the gas-phase dissociative ionization e⁻ + GaCl2I → GaClI + Cl⁺ + 2 e⁻ by ωB97M-V//ωB97X-D3(BJ) (remark: not checked against measurements) => thermochemical onset at 0 K 17.01 eV
the gas-phase dissociative ionization e⁻ + Pd(PF3)3 → Pd(PF3)2 + PF3⁺ + 2 e⁻ by r²SCAN-D4//ωB97X-D3(BJ) (remark: not checked against measurements) => thermochemical onset at 0 K 12.16 eV
the gas-phase dissociative ionization e⁻ + Al(NMe3) → Al⁺ + NMe3 + 2 e⁻ by CCSD(T)//ωB97X-D3(BJ) (remark: not checked against measurements) => thermochemical onset at 0 K 6.63 eV
gas-phase ion-pair dissociation e⁻ + CH₂I → CHI⁺ + H⁻ + e⁻ by ωB97M-V//ωB97X-D3(BJ) (remark: not checked against measurements) => thermochemical onset at 0 K 12.29 eV
gas-phase dissociative electron attachment e⁻ + Ru(allyl)Br(CO)2 → RuBr(CO)2 + allyl⁻ by r²SCAN-D4//ωB97X-D3(BJ) (remark: not checked against measurements) => thermochemical onset at 0 K 1.86 eV
the gas-phase dissociative ionization e⁻ + PH2(OtBu) → PH(OtBu)⁺ + H + 2 e⁻ by CCSD(T)//ωB97X-D3(BJ) (remark: not checked against measurements) => thermochemical onset at 0 K 10.60 eV
the gas-phase dissociative electron attachment e⁻ + AlCpCl → AlCp + Cl⁻ by r²SCAN-D4//ωB97X-D3(BJ) (remark: not checked against measurements) => thermochemical onset at 0 K -0.50 eV
gas-phase dissociative ionization e⁻ + Ti(allyl)Cl3 → TiCl3 + allyl⁺ + 2 e⁻ by PBE0-D3(BJ)//ωB97X-D3(BJ) (remark: not checked against measurements) => thermochemical onset at 0 K 9.91 eV
the gas-phase dissociative ionization e⁻ + Hf(OMe) → Hf + OCH3⁺ (rearranged) + 2 e⁻ by r²SCAN-D4//ωB97X-D3(BJ) (remark: not checked against measurements; an atom's spin-orbit lowering may be too small) => thermochemical onset at 0 K 12.56 eV
electron attachment to an isolated Co(CO)(NO)(PH₃) molecule with dissociation into neutral Co(CO)(PH₃) and the NO⁻ anion by ωB97M-V//ωB97X-D3(BJ) (remark: not checked against measurements; the double hybrid and the other functionals disagree; spin-contaminated) => thermochemical onset at 0 K 1.55 eV
loss of neutral N₂ on electron ionization of gas-phase Mo(N₂) to leave Mo⁺ and 2 free electrons by CCSD(T)//ωB97X-D3(BJ) (remark: not checked against measurements) => thermochemical onset at 0 K 7.09 eV
the gas-phase dissociative electron attachment e⁻ + Ca(OH)2 → Ca(OH) + OH⁻ by B2GP-PLYP-D3(BJ)//ωB97X-D3(BJ) (remark: not checked against measurements) => thermochemical onset at 0 K 2.84 eV
gas-phase dissociative ionization e⁻ + MoMeCl5 → MoMeCl4⁺ (rearranged) + Cl + 2 e⁻ by PBE0-D3(BJ)//ωB97X-D3(BJ) (remark: not checked against measurements) => thermochemical onset at 0 K 9.31 eV
the gas-phase dissociative ionization e⁻ + n-C4H10 → nPr⁺ (rearranged) + CH3 + 2 e⁻, parent molecule: butane by CCSD(T)//ωB97X-D3(BJ) => thermochemical onset at 0 K 11.03 eV
appearance of Br⁺ from gaseous RhBr(CO)₃ under electron impact (co-products: Rh(CO)₃ + 2 e⁻) by ωB97M-V//ωB97X-D3(BJ) (remark: not checked against measurements) => thermochemical onset at 0 K 14.88 eV
gas-phase dissociative electron attachment e⁻ + Co(allyl)(CO)2 → Co(allyl)(CO)⁻ + CO by r²SCAN-D4//ωB97X-D3(BJ) (remark: not checked against measurements; the double hybrid and the other functionals disagree) => thermochemical onset at 0 K 0.90 eV
the gas-phase dissociative ionization e⁻ + COBr → CO⁺ + Br + 2 e⁻ by r²SCAN-D4//ωB97X-D3(BJ) (remark: not checked against measurements) => thermochemical onset at 0 K 14.17 eV
dissociative electron capture by gaseous SiFClI₂ to give SiFI₂ + Cl⁻ by B2GP-PLYP-D3(BJ)//ωB97X-D3(BJ) (remark: not checked against measurements) => thermochemical onset at 0 K 0.95 eV
gas-phase dissociative ionization e⁻ + GaMe(SiMe3) → GaMe + SiMe3⁺ + 2 e⁻ by CCSD(T)//ωB97X-D3(BJ) (remark: not checked against measurements) => thermochemical onset at 0 K 7.47 eV
electron-induced heterolytic dissociation Ni(CO)₃(PH₃) → Ni(CO)₂(PH₃)⁻ + CO⁺ in the gas phase by B2GP-PLYP-D3(BJ)//ωB97X-D3(BJ) (remark: not checked against measurements; spin-contaminated) => thermochemical onset at 0 K 15.43 eV
gas-phase dissociative ionization e⁻ + BMe2(StBu) → BMe(StBu)⁺ + CH3 + 2 e⁻ by B2GP-PLYP-D3(BJ)//ωB97X-D3(BJ) (remark: not checked against measurements) => thermochemical onset at 0 K 10.04 eV
appearance of I⁺ from gaseous CClBrI₂ under electron impact (co-products: CClBrI + 2 e⁻) by CCSD(T)//ωB97X-D3(BJ) => thermochemical onset at 0 K 11.87 eV
gas-phase dissociative ionization e⁻ + SnCl4(SMe2) → SnCl3(SMe2) + Cl⁺ + 2 e⁻ by r²SCAN-D4//ωB97X-D3(BJ) (remark: not checked against measurements) => thermochemical onset at 0 K 16.35 eV
CF₃CH₂⁻ + O dissociation channel of electron attachment to an isolated OCH₂CF₃ molecule, parent molecule: 2,2,2-trifluoroethoxyl radical by PBE0-D3(BJ)//ωB97X-D3(BJ) (remark: not checked against measurements) => thermochemical onset at 0 K 2.60 eV